Simulation summary

ScGaO3 (C2/m), ion: H, by: interstitial, directions: 3
functional: HSE06 (on a learned potential's structures, which DFT didn't relax again where its forces were small, with any size correction from that potential's own relaxations, and in HSE06's lattice)
migration barrier for interstitial H in all three directions, by HSE06: 1.499 eV

Zn2Sn3O8 (P4_332)
functional: HSE06 (on a learned potential's structures, which DFT didn't relax again where its forces were small, with any size correction from that potential's own relaxations, and in HSE06's lattice)
migration barrier for interstitial H in all three directions, by HSE06: 1.411 eV

GdAlO3 perovskite
functional: a search for hops corrected in HSE06 (with a learned potential, which alone relaxed some or all structures)
migration barrier for interstitial H in all three directions, by HSE06: 0.578 eV

Li2Ge2O5 (Ccc2)
functional: HSE06 (on a learned potential's structures, which DFT didn't relax again where its forces were small, with any size correction from that potential's own relaxations, and in HSE06's lattice)
remark: here with no correction for the supercell's size
migration barrier for interstitial H in all three directions, by HSE06: 1.065 eV